DFT results

TiBr₄/TiSi(210) (Si termination, lattice parameters b < c < a); rev-vdW-DF2; minimum bond length from adsorbed-species titanium to surface silicon 2.47 Å; shortest Ti_ads–Ti_surf distance 3.09 Å; minimum bond length from adsorbed-species bromine to surface titanium 2.57 Å; r_max(Ti–Br), adsorbate-internal bonds 2.61 Å
CuAu-ordered GaAlAs2 (space group P-4m2), Ti on Ga's site, an ordered alloy, in the growth that favours it most, with chemical potentials relative to the elements of -1.32 eV for Ti and -0.09 eV for Ga; r2SCAN with HSE06 band edges (remark: the defect may not keep this charge in a larger cell; not checked against measurements); defect formation energy at the valence band maximum (q = -2) 5.91 eV
Ca-Nb co-doped wurtzite GaN with 4.17% Ca and 2.08% Nb on the cation sites, fully relaxed Ga₄₅Ca₂NbN₄₈ supercell, one special quasi-random structure; LDA (remark: not checked against measurements); static dielectric constant in the c-plane, strain-clamped 10.25; static k value along c at fixed strain 11.47
amorphous In-Zn oxide (In:Zn = 5:1), Zn atom (bonded to 4 O; 3.07 Å from the defect) at interstitial H (charge -1; as H on metal; nearest metals Zn at 1.6 Å, In at 1.9 Å, In at 2.9 Å, Zn at 3.1 Å and In at 3.5 Å); r2SCAN (remark: such values missed their lab check; a learned potential made the glass; usually not the lowest form at this charge); ⁶⁷Zn quadrupole coupling constant (C_Q) 18.2 MHz; quadrupolar asymmetry parameter η_Q 0.47
hydroxylated low-quartz SiO₂(0001) with 9.7 × 10^14 cm⁻² geminal silanols, after adsorbing 4.2 × 10^14 cm⁻² HF, removal of one surface atom as SiF4(g), lateral cell area of 1.44 nm²; RPBE//r2SCAN+rVV10 (remark: not checked against measurements; a rebuilt layer, which a real surface needn't reach; an upper bound); ΔE_removal at the most favorable site found, with any ligands drawn from the surface 2.48 eV
amorphous HfO₂ bearing 6.7 OH groups per square nanometer, surface O atom (bonded to 2 H and Hf; donating an H bond to O, donating an H bond to S; 0.3 Å above the adsorbate-free surface's top heavy atom) beside reacted SOCl2 (split into ClO2S (with O from the slab, on Hf) and Cl (on Hf)), areal coverage of 0.84 per square nanometer; r2SCAN ΔSCF on r2SCAN+rVV10 geometries (remark: its lab check passed, but had no case like this; one small patch, and a learned potential made the glass; other products may be lower); O 1s BE (vs. E_vac of the adsorbate-free surface, one-point calibration to experiment) 538.37 eV; ΔBE(O 1s) vs. the substrate peak 4.02 eV; initial-state O 1s chemical shift referenced to the substrate signal 2.13 eV; screening component of the substrate-referenced oxygen 1s binding-energy shift 1.89 eV
reaction H2* → 2 H* on Ru(0001) precovered with 2.9 tmm per nm², 1.02 nm² cell, tmm: trimethylenemethane; optB88-vdW//rev-vdW-DF2 (remark: not checked against measurements; an adsorbed state may be short-lived); surface reaction energy ΔE, each adsorbate in its own cell -0.50 eV
one Mo atom on free-standing monolayer 1H-MoSe2 with a vacancy of one Mo and three of its Se neighbours (cut from the upper face), at the transition state for passing through; r2SCAN+rVV10 (remark: a lower path may be missing); sheet deformation energy 1.38 eV
InGaZnO₄ (amorphous, low density, 5.53 g/cm³), Ga atom (bonded to 4 O; 2.71 Å from the defect) at an O vacancy holding two H (charge +2; as one H on metal and a hydroxyl; the missing O was bonded to 1 In, 1 Ga and 1 Zn; nearest metals Zn at 1.9 Å, In at 2.1 Å, Ga at 2.7 Å, Zn at 3.4 Å and Zn at 3.4 Å); r2SCAN (remark: not checked against measurements; a learned potential made the glass; without the cell's charged background, about 0.2 eV higher per unit of positive charge; with the core hole its sign may differ); initial-state contribution to the Ga 1s binding energy shift from the average over Ga atoms in the defect-free film 0.49 eV; initial-state ΔBE(Ga 1s) vs. the same atom without the defect 0.45 eV
reaction Cu(CH3N(CH3)CH2CH(CH2)O)(dmap)* → Cu(dmap)* + CH3N(CH3)CH2CH(CH2)O* on Al-terminated θ-CuAl2(001), dmap: 1-dimethylamino-2-propoxide; harmonic transition-state theory on rev-vdW-DF2 (remark: this method missed its lab check on barriers; a bond is so stretched that an adsorbate may be little more than its pieces; the barrier may be too low, as DFT didn't follow the whole path); log10 k_fwd (s⁻¹) at 200 °C 11.1; log10 k_fwd (s⁻¹) at 300 °C 11.4; log10 k_fwd (s⁻¹) at 400 °C 11.5
the gas-phase dissociative ionization e⁻ + Mo(iPrCp)2H2 → Mo(iPrCp)2H + H⁺ + 2 e⁻; B2GP-PLYP-D3(BJ)//ωB97X-D3(BJ) (remark: not checked against measurements); minimum energy thermochemically required for the reaction at 0 K 16.48 eV
the gas-phase reaction GeH4 + NH3 → GeH3(NH2) + H2; PBE0-D3(BJ); absolute wavenumber of the transition state's imaginary normal mode 1237 cm-1; interatomic distance between nitrogen and hydrogen in the transition state, for the bond that breaks 1.160 Å; interatomic distance between germanium and hydrogen in the transition state, for the bond that breaks 2.088 Å; TS H-H distance (new bond) 1.217 Å; length of the incipient Ge-N bond at the first-order saddle point 1.995 Å
amorphous Al2O3 with 7.2 OH per nm², Cl atom (bonded to Hf; accepting an H bond from O) of intact adsorbed HfCp2Cl2, coverage 0.90 per nm²; r2SCAN ΔSCF on r2SCAN+rVV10 geometries (remark: its lab check passed, but had no case like this; one small patch, and a learned potential made the glass; the surface is metastable, as it has a lower form); Cl 2p3/2 BE (vs. E_vac of the adsorbate-free surface, one-point calibration to experiment) 203.06 eV
HCN* → CN* + H* on the N-terminated ε-TaN(101̄1) surface; rev-vdW-DF2; C-H separation at the saddle point for the dissociating bond 1.75 Å; ν_imag of the transition state (magnitude, slab frozen) 785 cm-1; total net Bader charge of the adsorbed species in the TS geometry -1.58 e; ΔE_ZPE‡ for the forward reaction -0.15 eV
cubic diamond (C), zinc interstitial defect, charge state +2; PBEsol (remark: from a small supercell, whose images affect the defect strongly); Zn self-force constant (same in all directions) 42.6 eV/Å²
Ta_6 cluster on the clean TiC(100) surface, no reaction with the surface; RPBE (remark: the same calculation in r2SCAN+rVV10 missed its lab check; a larger cell may hold a lower, longer shape); energy of the heaped or upright form less the flat-lying form 0.73 eV